Calculated properties

At the RPBE-D3//r2SCAN+rVV10 level, SiHCl3/anatase-TiO2(101), clean surface (coverage 0.86 per nm², reacted: split into SiHCl2 (on O and Ti) and Cl (on Ti), 1 Si-Cl bond opened) (remark: not checked against measurements; other products may be lower) shows a reactive adsorption energy from the gas (negative if exothermic) of -1.30 eV.
At the RPBE-D3//r2SCAN+rVV10 level, RuO4 on the fully Si–H terminated Si(111) surface (coverage 0.87 per nm², reacted: split into Ru (on Si), 2 × OH (with H from the surface, on Si) and 2 × O (on Si), 4 Ru-O bonds opened) (remark: not checked against measurements; other products may be lower) shows a reactive adsorption energy from the gas (negative if exothermic) of -3.27 eV.
At the ωB97M-V//r2SCAN+rVV10 level, hexafluorobutadiene adsorbed on α-cristobalite SiO2(101) with 4.9 Si-CH3 per nm² (coverage 0.61 per nm², reacted: C5H3F6 (with CH3 from the surface, on Si)) (remark: not checked against measurements; other products may be lower) shows a reactive adsorption energy from the gas (negative if exothermic) of -1.17 eV.
At the HSE06-D3//r2SCAN+rVV10 level, SOCl2/hydroxylated m-HfO2(-111), OH density 2.3 nm⁻² terminal and 2.3 nm⁻² bridging (coverage 0.76 per nm², reacted: split into SOCl (on Hf and O) and Cl (on Hf), 1 S-Cl bond opened) (remark: not checked against measurements; other products may be lower) shows a reactive adsorption energy from the gas (negative if exothermic) of -2.69 eV.
According to HSE06-D3//r2SCAN+rVV10, NH on an a-Al2O3 surface with an OH density of 7.2 nm⁻² (coverage 0.90 per nm², reacted: NH2 (with H from the surface, on O)) (remark: not checked against measurements; one small patch, and a learned potential made the glass; the surface is metastable, as it has a lower form; other products may be lower) has a reactive adsorption energy from the gas (negative if exothermic) of -2.20 eV.
According to r2SCAN+rVV10, atomic N adsorbed on Si0.5Ge0.5(100)-(2×1), with one H on each dimer atom (coverage 0.82 per nm², reacted: NH (with H from the surface, on Si)) (remark: not checked against measurements; one random arrangement of the alloy; other products may be lower) has a reactive adsorption energy from the gas (negative if exothermic) of -4.59 eV.
At the HSE06-D3//r2SCAN+rVV10 level, HBr adsorbed on the hydroxylated monoclinic ZrO2 (-111) surface (4.5 bridging OH/nm²) (coverage 0.75 per nm², reacted: split into Br (on Zr) and H (on O), 1 Br-H bond opened) (remark: not checked against measurements; other products may be lower) shows a reactive adsorption energy from the gas (negative if exothermic) of -2.11 eV.